Calculated properties

Formula  System  Method  Remark  Result
a-HfO₂ (6.7 OH/nm²)  surface O atom (bonded to H and Hf, and to C of the adsorbate; 0.8 Å above the adsorbate-free surface's top heavy atom) beside intact adsorbed HCHO, coverage 0.84 per nm²  r2SCAN ΔSCF on r2SCAN+rVV10 geometries  its lab check passed, but had no case like this; one small patch, and a learned potential made the glass; at best metastable, as a reacted form is lower; a bond of the surface opens  O 1s BE (vs. E_vac of the adsorbate-free surface, one-point calibration to experiment) 538.43 eV; ΔBE(O 1s) vs. the substrate peak 4.08 eV; initial-state contribution to the O 1s core-level shift relative to the substrate peak 2.43 eV; ΔBE_final(O 1s) vs. substrate peak 1.65 eV
a-SiO₂ (4.1 OH/nm²)  surface O atom (bonded to Si, and to Ge of the adsorbate; 0.3 Å below the adsorbate-free surface's top heavy atom; one of 2 alike) beside the adsorbed product of the step O-H* + O-GeI3* → (O)2GeI2* + HI (earlier: GeI4 binds at O-H and loses I as HI), coverage 0.69 per nm²  HSE06 ΔSCF on r2SCAN+rVV10 geometries  its lab check passed, but had no case like this; one small patch, and a learned potential made the glass; the surface is metastable, as it has a lower form; the product may have lower forms  O 1s BE (vs. E_vac of the adsorbate-free surface, one-point calibration to experiment) 537.86 eV; ΔBE(O 1s) vs. the substrate peak -0.31 eV
hydroxylated (1̄11) face of monoclinic-phase ZrO₂ bearing 4.5 bridging OH groups per square nanometer  surface O atom (bonded to 3 Zr, and to Ta of the adsorbate; 0.8 Å below the adsorbate-free surface's top heavy atom) beside the adsorbed product of the step O-H* + TaCl5 → O-TaCl4* + HCl, coverage 0.75 per nm²  PBEsol ΔSCF on r2SCAN+rVV10 geometries  its lab check passed, but had no case like this; the product may have lower forms  O 1s BE (vs. E_vac of the adsorbate-free surface, one-point calibration to experiment) 535.15 eV; ΔBE(O 1s) vs. the substrate peak 0.32 eV